{"formula": "Ga₃In₉Se₆TeS₅", "sg": "#157", "case": "-3% biaxial strain in the (0001) plane", "xc": "PBE0@PBE", "computed energy band gap [eV]": 2.57}
{"formula": "ordered Zr₀.₂₅Ti₀.₇₅Si", "sg": "#47", "case": "+1% uniaxial strain along [100]", "xc": "PBEsol", "computed energy band gap [eV]": 0.00}
{"formula": "cobalt aluminide", "sg": "#166", "case": "-1% biaxial strain in the (0001) plane", "xc": "LAK", "computed energy band gap [eV]": 0.00, "lab value": "unstrained CoAl (Pm-3m): band gap 0 eV (metallic, no gap)"}
{"formula": "SnBaO₂", "sg": "#99", "case": "-0.75% biaxial strain in the (001) plane", "xc": "LDA", "remark": "doubtful: it relaxed to a cell whose proportions differ from the given one's by over 8%", "computed energy band gap [eV]": 0.78}
{"formula": "SnTaSe₄", "case": "nanosheet, +2.4% biaxial strain in its plane", "xc": "revPBE", "computed energy band gap [eV]": 0.00}
{"formula": "Mo4SSe4Te3", "sg": "P3m1", "case": "+2% biaxial strain in the (0001) plane", "xc": "r2SCAN+rVV10", "computed energy band gap [eV]": 0.00}
{"formula": "Al₂CuAuO₄", "sg": "#187", "xc": "HSE06+D3(BJ)-ATM", "computed energy band gap [eV]": 2.16}
{"formula": "Zr3NbC4", "sg": "R-3m", "case": "+1% biaxial strain in the (0001) plane", "xc": "PBE", "computed energy band gap [eV]": 0.00}